When Y2CuInO5 [P3m1] is calculated with rev-vdW-DF2, the formation energy is -2.40 eV per atom.